Within HISS, a neutral Au<sub>Sn</sub> center (site 4 of 4) in trigonal Au<sub>3</sub>Cu<sub>5</sub>Sn<sub>8</sub> (P-3m1, no. 164) (periodic cell with 48 atoms) is found to have a density of states within about 0.4 eV of the Fermi level of 0.279 states/eV per atom.
Within TM, tetragonal Hf<sub>3</sub>TiIr<sub>12</sub> (P4/mmm, no. 123) is found to have a density of states within about 0.4 eV of the Fermi level of 0.735 states/eV per atom.
Within PBEsol, an In<sub>Sn</sub> center (site 1 of 2) in tetragonal Pd<sub>12</sub>AgSn<sub>3</sub> (P4/mmm, no. 123) (substitution level 1/6) is found to have a substitution energy of 0.3 eV.
A Pb<sub>Ag</sub> center in monoclinic FeAgCuO<sub>4</sub> (C2/c, no. 15) (substitution level 1/4) was studied in optB86b-vdW, where its density of states within about 0.4 eV of the Fermi level equals 0.525 states/eV per atom, its spin polarisation near the Fermi level equals -37.85 %, its net spin moment of the cell equals 6.801 μB and its largest spin moment on one atom equals 1.748 μB.
tetragonal ScTiSi(001) surface (P4/nmm, no. 129) (14.3 Å slab) was studied in WC, where its density of states within about 0.2 eV of the Fermi level equals 0.850 states/eV per atom.
monoclinic Zr<sub>2</sub>TaSeS<sub>4</sub>Te (Cm, no. 8) was studied in rVV10, where its energy of formation equals -1.3 eV/atom.
A neutral V<sub>Sn</sub> center in triclinic Ba<sub>4</sub>Sn<sub>2</sub>Bi<sub>5</sub> (P-1, no. 2) (periodic cell with 33 atoms) was studied in PBEsol, where its mean outward shift of the defect site's first shell of neighbours equals -0.212 Å and its largest shift of a host atom equals 0.335 Å.
Au substituting for Ag (6-fold site) in Ca3Ag8 (Im-3m) (1 in 32) was studied in optB86b-vdW, where its calculated gap between filled and empty levels equals 0.000 eV.
A Cd<sub>Al</sub> center (next to 5 Al, 4 Co and 1 Sc) in orthorhombic ScCo<sub>4</sub>Al<sub>8</sub> (Immm, no. 71) (substitution level 1/16) was studied in r2SCAN, where its substitution energy equals 1.3 eV.
A neutral S<sub>i</sub> center in cubic BaCu<sub>3</sub>S<sub>3</sub> (Pm-3n, no. 223) (periodic cell with 28 atoms) was studied in vdW-DF-C09, where its density of states within about 0.4 eV of the Fermi level equals 0.378 states/eV per atom.
A (001) film of TaPt<sub>2</sub> (≈10-Å-thick layer) was studied in WC, where its work function equals 4.8 eV.
Within HISS, orthorhombic Rh<sub>5</sub>NiAl<sub>6</sub> (Immm, no. 71) is found to have a density of states within about 0.4 eV of the Fermi level of 0.268 states/eV per atom.
Ag substituting for Zn in ilmenite-type ZnTiO3 (R-3) (1 in 8) was studied in r2SCAN, where its net spin moment of the cell equals 1 μB and its largest spin moment on one atom equals 0.447 μB.
Within r2SCAN, a Sb<sub>S</sub> center in monoclinic AgCNS (C2/c, no. 15) (substitution level 1/8) is found to have a net spin moment of the cell of 1 μB and a largest spin moment on one atom of 0.127 μB.
A Ru<sub>Sn</sub> center in cubic perovskite BaSnO<sub>3</sub> (substitution level 1/8) was studied in HSE06 (remark: doubtful), where its calculated widest gap near the Fermi level equals 1.626 eV. When undoped BaSnO3 (perovskite, Pm-3m) is measured, the band gap is 3.1 eV.
Within HSE12, orthorhombic BaZnO<sub>2</sub>(010) surface (Pna2<sub>1</sub>, no. 33) (7.3 Å slab) is found to have a calculated band gap of 3.9 eV.
Within BEEF-vdW, monoclinic PbSn<sub>5</sub>Se<sub>6</sub>(010) surface (C2/m, no. 12) (19.0 Å slab) (remark: doubtful: it includes the strain energy of another functional's geometry) is found to have a surface energy of 0.3 J/m2.
Within PBEsol, Al3AsSb2 (I-4m2) is found to have a bulk modulus of 59 GPa.
rhombohedral SrCaPtAl (R3m, no. 160) was studied in r2SCAN, where its energy of formation equals -0.7 eV/atom.
Co substituting for Bi in GeBi2Te4 (R-3m) (1 in 8) was studied in r2SCAN+rVV10, where its lattice constant a equals 4.307 Å, its lattice constant c equals 41.50 Å, its mean distance from the doped site to its 6 nearest neighbours equals 2.668 Å and its change in volume per atom equals -2.617 %.
Within r2SCAN, a neutral V<sub>Hf</sub> center (site 1 of 3) in orthorhombic Hf<sub>5</sub>ZrRu<sub>6</sub> (Cmmm, no. 65) (relative to the pure elements, supercell of 36 atoms) is found to have a defect formation energy of 4.2 eV.
tetragonal CaPb<sub>3</sub>Cu<sub>4</sub>As<sub>4</sub>F<sub>4</sub> (I4mm, no. 107) was studied in PET-MAD-S 1.6 (machine-learned potential), where its shear modulus (Hill average) equals 19.27 GPa, its Young's modulus (Hill average) equals 52.59 GPa, its highest zone-centre vibration of the computed cell equals 351.7 cm⁻¹, its energy of mixing from CaCuAsF and PbCuAsF in the P4/nmm structure equals -2.083 meV/atom, its Poisson's ratio (Hill average) equals 0.365 and its longitudinal speed of sound in a polycrystal equals 3.466 km/s.
Within PBEsol, a neutral Zr-on-V antisite in ZrVO4F (C2/m) (28-atom cell, from the pure elements) is found to have a defect formation energy of 0.9 eV.
Within HSE12, a sheet of Ge<sub>8</sub>SeS<sub>3</sub>Te<sub>4</sub> (remark: doubtful: it includes the strain energy of another functional's geometry) is found to have an energy of mixing from Ge2SeTe and Ge2STe as such sheets of -0.177 meV/atom.
rhombohedral SrNiAl<sub>2</sub> (R-3m, no. 166) was studied in MACE-MPA-0 (machine-learned potential) (remark: without LO-TO splitting), where its top optical phonon equals 334 cm-1.
Within LDA, Ga substituting for Al (6-fold site) in Y3Ag2Al7 (C2/m) (1 in 21) is found to have a density of states within about 0.4 eV of the Fermi level of 0.369 states/eV per atom.
Within PBEsol, a neutral V<sub>Au</sub> center (next to 6 Au and 8 Zn) in tetragonal NiAu<sub>4</sub>Zn<sub>3</sub> (P4/mmm, no. 123) (relative to the pure elements, supercell of 32 atoms) is found to have a defect formation energy of 0.7 eV.
Within LDA, the (100) surface of CaMnIrGe2 (I-4m2) (8.0 Å film) is found to have a density of states within about 0.2 eV of the Fermi level of 0.531 states/eV per atom, a spin polarisation near the Fermi level of 0.61 % and a largest spin moment on one atom of 3.474 μB.
Within r2SCAN+D3(BJ), monoclinic TiBrCl (Cm, no. 8) (remark: doubtful) is found to have a hole mass (harmonic mean over directions) of 1.010 m_e.
A neutral Rh-on-Zn antisite in MoRh2Zn (P4/mmm) (32-atom cell) was studied in PBEsol, where its mean outward shift of the defect site's first shell of neighbours equals -0.014 Å and its largest shift of a host atom equals 0.066 Å.
The (100) surface of CeIr2Sn2 (P4/nmm) (4.4 Å film) was studied in HISS (remark: doubtful: it includes the strain energy of another functional's geometry), where its surface energy equals 1.2 J/m2.
Within r2SCAN, tetragonal HfPdCuSi<sub>2</sub> (I-4m2, no. 119) is found to have an energy of formation of -0.6 eV/atom.